Computed values

DFT-HSE06 run on interstitial O in amorphous In-Ga-Zn oxide (In:Ga:Zn = 4:2:3), at a site where it rests at charge 0 as a peroxide ion, with O bonded to In at 2.12 Å, In at 2.20 Å, In at 2.55 Å, and O bonded to Zn at 1.94 Å, In at 2.18 Å, Ga at 2.23 Å, Fermi level at the conduction band minimum, against ½O2 (remark: a learned potential made the glass; not checked against measurements, and a related check on crystals missed; one site in one model) finished: formation energy (charge 0) = 0.88 eV
r²SCAN+rVV10//rev-vdW-DF2 run on CH2CH(ads) on RhAl(110) with Al/Rh termination (remark: the same calculation in rev-vdW-DF2 missed its lab check) finished: formation energy (against CH4(g) and H2(g)) = 2.16 eV
optB88-vdW//rev-vdW-DF2 run on Ni(CH3N(CH3)CH2C(CH3)O) adsorbate on the Ni(111) slab (remark: the same calculation in rev-vdW-DF2 missed its lab check) finished: formation energy (against Ni(s), CH4(g), H2O(g), NH3(g) and H2(g)) = 4.37 eV
HISS run on N vacancy near the Si3N4/Al0.25Ga0.75N interface, polar faces of Al0.25Ga0.75N, interface 2, Al0.25Ga0.75N (000-1) (N face)/amorphous Si3N4, d = 1.4 Å into the Si3N4, site bonded to 3 Si atoms, Fermi level at the VBM of Al0.25Ga0.75N, against N2 molecules (remark: one site in one model; not checked against measurements) finished: formation energy (charge +1) = -0.28 eV, formation energy (charge 0) = 3.63 eV
HISS run on vacant N site near the boundary between Al2O3 and GaN(0001), 3.5 Å into the GaN from interface 2, the N face, (000-1), of GaN against Al2O3, at a site bonded to 4 Ga, Fermi level at the VBM of GaN, against N2 molecules (remark: one site in one model; not checked against measurements) finished: formation energy (charge +2) = -0.18 eV, formation energy (charge +1) = 0.84 eV, formation energy (charge 0) = 4.46 eV, formation energy (charge -1) = 8.02 eV
rev-vdW-DF2 run on Rh(cod)Cp adsorbed on Rh(111) precovered with 3.8 NH per nm², 1.57 nm² cell, cod: 1,5-cyclooctadiene (remark: this method missed its lab check on clean surfaces) finished: formation energy (against Rh(cod)Cp(g)) = -1.00 eV
optB88-vdW//rev-vdW-DF2 run on SiBrCH3 on the Si-terminated (111) surface of C54-phase TiSi2 (remark: the same calculation in rev-vdW-DF2 missed its lab check) finished: formation energy (against CH4(g), SiH4(g), HBr(g) and H2(g)) = -1.16 eV
DFT-HSE06 run on O vacancy with one H inside, in amorphous InGaO (cation ratio In:Ga = 1:1), average for 3 sites, each surrounded by 2 In and 1 Ga, Fermi energy at the conduction band edge, chemical potentials set by ½O2 and ½H2 (remark: a learned potential made the glass; not checked against measurements; some of its traps are shallow in r2SCAN, and may ionise in a larger cell) finished: formation energy (charge -1) = 4.78 eV
DFT-HSE06 run on molecular N2 interstitial defect in a-In2O3, next to a void, where at charge 0 it settles as molecular N2, both N atoms lacking metal bonds, Fermi level at the bottom of the conduction band, N2 gas as the reference state (remark: a learned potential made the glass; not checked against measurements; without dispersion; one site in one model) finished: formation energy (charge 0) = 1.15 eV
r²SCAN+rVV10//rev-vdW-DF2 run on CH3C(C)CC(CH2)CH2_ads on ruthenium (10-15) (remark: the same calculation in rev-vdW-DF2 missed its lab check) finished: formation energy (against CH4(g) and H2(g)) = 5.80 eV
r²SCAN+rVV10//rev-vdW-DF2 run on atomic N adsorbed on Ni/Si-terminated NiSi(010) (axes b < a < c) (remark: the same calculation in rev-vdW-DF2 missed its lab check) finished: formation energy (against NH3(g) and H2(g)) = -0.21 eV
optB88-vdW//rev-vdW-DF2 run on COH(ads) on TiN(100) with N/Ti termination (remark: the same calculation in rev-vdW-DF2 missed its lab check) finished: formation energy (against CH4(g), H2O(g) and H2(g)) = 2.88 eV
DFT-HSE06 run on near-interfacial H_i defect in an a-HfO2/a-Al2O3 stack, host a-HfO2, depth from interface 2: 4.5 Å, bonded neighbors: 1 O at q = +1, 2 Hf at q = -1, Fermi level: VBM of a-HfO2, reservoir: H2 molecules (remark: one site in one model; not checked against measurements) finished: formation energy (charge +1) = -2.97 eV
HISS run on near-interface V_O at the 4H-SiC(0001)/Al2O3 interface, 0.5 Å into the amorphous Al2O3 from interface 2, the C face, (000-1), of 4H-SiC against Al2O3, at a site bonded to 1 Al + 1 C, Fermi level at the VBM of 4H-SiC, against O2 molecules (remark: one site in one model; includes a wider rearrangement of the stack; the carrier is trapped on other atoms nearby; not converged with the cell's size; not checked against measurements) finished: formation energy (charge -1) = 5.12 eV
HISS run on Cl on O's site in amorphous Ga-Zn oxide (Ga:Zn = 2:1), at an O site originally bonded to Ga at 1.84 Å, Ga at 1.86 Å, Ga at 1.87 Å, Fermi level at the conduction band minimum, against ½Cl2 and ½O2 (remark: a learned potential made the glass; not checked against measurements; one site in one model) finished: formation energy (charge +1) = 4.30 eV
optB88-vdW//rev-vdW-DF2 run on CC(C)O_ads on molybdenum (321) (remark: the same calculation in rev-vdW-DF2 missed its lab check) finished: formation energy (against CH4(g), H2O(g) and H2(g)) = 2.85 eV
rev-vdW-DF2 run on SiCl2I adsorbed on Si-terminated HfSi(210) (axes b < c < a) (remark: this method missed its lab check) finished: formation energy (against HCl(g), SiH4(g), HI(g) and H2(g)) = -4.46 eV
DFT-HSE06 run on a-Ga-Zn-O (Ga:Zn = 1:5) containing an Cl_i defect, where at charge -1 it settles as chloride, Cl forming 2.29 Å and 2.41 Å bonds to Zn, Fermi level at the bottom of the conduction band, ½Cl2 as the reference state (remark: a learned potential made the glass; not checked against measurements; one site in one model) finished: formation energy (charge -1) = -1.85 eV
rev-vdW-DF2 run on SiH3SiH2/CoSi2(111) (Si termination, CO precoverage 3.6 nm⁻²), supercell area of 1.12 nm² (remark: this method missed its lab check on clean surfaces) finished: formation energy (against SiH4(g) and H2(g)) = -0.66 eV
DD-PBE0 run on a-InGaZnO (In:Ga:Zn = 10:1:1) with one O atom replaced by F, O site whose first shell was In at 2.15, 2.15, 2.21 and 2.21 Å, electron chemical potential at the CBM, atomic chemical potentials set by ½F2 and ½O2 (remark: a learned potential made the glass; not checked against measurements; one site in one model) finished: formation energy (charge +1) = -0.52 eV, formation energy (charge -1) = 2.73 eV
rev-vdW-DF2 run on NHCHCHN(ads) on NiAl(110) with Al/Ni termination (remark: this method missed its lab check) finished: formation energy (against NH3(g), CH4(g) and H2(g)) = 2.52 eV
HSE06 (relaxed in HSE06) run on low-density amorphous InGaZnO4 (5.53 g/cm³) with one O atom replaced by F, O site, original bond lengths Zn–O 1.82 Å, Ga–O 1.90 Å, In–O 2.21 and 2.49 Å, EF at the CBM, referenced to ½F2 and ½O2 (remark: a learned potential made the glass; not checked against measurements; one site in one model) finished: formation energy (charge +1) = 0.02 eV
r²SCAN+rVV10//rev-vdW-DF2 run on CHCCHCHCHC adsorbed on Ir(111) (remark: the same calculation in rev-vdW-DF2 missed its lab check) finished: formation energy (against CH4(g) and H2(g)) = 5.74 eV
RPBE//rev-vdW-DF2 run on adsorbed cyclic CCCH2CHCCCHCH on the IrAl(110) surface exposing both Al and Ir (remark: the same calculation in rev-vdW-DF2 missed its lab check) finished: formation energy (against CH4(g) and H2(g)) = 12.11 eV